Compound  Symmetry  Case  Theory  Nearest-neighbour N–Si distance, charge state +1 [Å]  Nearest-neighbour N–Si distance, charge state 0 [Å]  Nearest-neighbour N–Si distance, charge state -1 [Å]
GeSi3  P-4m2  interstitial N, an ordered alloy  HSE06  1.71  1.74  1.64